Calculated properties

Calculations on Si at the Σ7(321)[-111] symmetric tilt GB in bcc Mo (substitutional (Mo replaced), solute loading 1.08 atoms per nm²) with LAK + Landauer transport (remark: the same calculation in r2SCAN missed its lab check on pure metals' clean boundaries; may not be converged) yield a Δγ_GB (specific resistance change from the clean GB) of 0.091 fΩ m², an area-normalized resistance of 0.893 fΩ m², a 1 − T̄ (T̄ = mean electron transmission probability) of 50.6 % and an areal Landauer conductance of 0.5664 ×10¹⁵ S/m².
Calculations on Co at the (10-11)[1-210] symmetric tilt grain boundary in hcp Ru (substitutional (Ru replaced), solute loading 1.52 atoms per nm²) with LDA + Landauer transport (remark: the same calculation in r2SCAN missed its lab check on pure metals' clean boundaries; the functionals differ widely on the added resistance; what a magnetic solute adds depends strongly on the functional; the functionals differ on the solute's moment; may not be converged; its magnetic state is unsure) yield a Δγ_GB (specific resistance change from the clean GB) of 0.020 fΩ m², an area-normalized resistance of 0.303 fΩ m², a 1 − T̄ (T̄ = mean electron transmission probability) of 32.9 % and an areal Landauer conductance of 1.088 ×10¹⁵ S/m².
With PBEsol + Landauer transport, we obtain for N segregated to the Σ11 (113)[1-10] symmetric tilt GB in face-centred cubic Ir (interstitial solute, N/A = 8.16 nm⁻²) (remark: the same calculation in r2SCAN missed its lab check on pure metals' clean boundaries; may not be converged) a Δγ_GB (specific resistance change from the clean GB) of 0.23 fΩ m², an area-normalized resistance of 0.509 fΩ m², a 1 − T̄ (T̄ = mean electron transmission probability) of 51.1 % and an areal Landauer conductance of 1.004 ×10¹⁵ S/m².
Calculations on C at the asymmetric 31° grain boundary (-5 -3 4)/(-3 2 1) in θ-CuAl2 (lowest-energy solute arrangement identified, 3.63 per nm²) with PBEsol + Landauer transport (remark: the same calculation in r2SCAN missed its lab check on pure metals' clean boundaries; the solute changed the boundary's structure; a lower structure may exist) yield a Δγ_GB (specific resistance change from the clean GB) of 0.225 fΩ m², an area-normalized resistance of 1.16 fΩ m², a mean reflection coefficient for electrons arriving from the (-5 -3 4) grain of 53.8 %, a mean reflection coefficient for electrons arriving from the (-3 2 1) grain of 52.4 % and an areal Landauer conductance of 0.4593 ×10¹⁵ S/m².
With LAK + Landauer transport, we obtain for C solute at the fcc Rh Σ5 (001) twist boundary (interstitial solute, N/A = 1.38 nm⁻²) (remark: the same calculation in r2SCAN missed its lab check on pure metals' clean boundaries; may not be converged) a Δγ_GB (specific resistance change from the clean GB) of 0.031 fΩ m², an area-normalized resistance of 0.406 fΩ m², a 1 − T̄ (T̄ = mean electron transmission probability) of 49.4 % and an areal Landauer conductance of 1.215 ×10¹⁵ S/m².
Calculations on Ti substituting for Si at the asymmetric 82° grain boundary (-1 3 -2)/(-1 0 1) in C54 TiSi2 (lowest arrangement found, 4.97 antisite atoms per nm², with a the shortest axis and c the longest) with r2SCAN + Landauer transport (remark: this method missed its lab check on pure metals' clean boundaries; includes any change in the boundary's own structure; a lower structure may exist; without spin, though a magnetic state lies lower) yield a Δγ_GB (specific resistance change from the clean GB) of 0.28 fΩ m².
Calculations on Ag substituting for Co at the Σ11 (113)[1-10] symmetric tilt grain boundary in fluorite CoSi2 (1.07 solute atoms per nm²) with PBEsol + Landauer transport (remark: the same calculation in r2SCAN missed its lab check on pure metals' clean boundaries; may not be converged) yield a Δγ_GB (specific resistance change from the clean GB) of 0.29 fΩ m², an area-normalized resistance of 2.16 fΩ m², a 1 − T̄ (T̄ = mean electron transmission probability) of 63.7 % and an areal Landauer conductance of 0.2946 ×10¹⁵ S/m².
With LAK + Landauer transport, we obtain for interstitial O at the Σ9 (221)[1-10] symmetric tilt grain boundary in CsCl-type NiAl (4.06 solute atoms per nm²) (remark: the same calculation in r2SCAN missed its lab check on pure metals' clean boundaries; a lower structure may exist; may not be converged) a Δγ_GB (specific resistance change from the clean GB) of 0.020 fΩ m², an area-normalized resistance of 1.20 fΩ m², a 1 − T̄ (T̄ = mean electron transmission probability) of 55.9 % and an areal Landauer conductance of 0.4669 ×10¹⁵ S/m².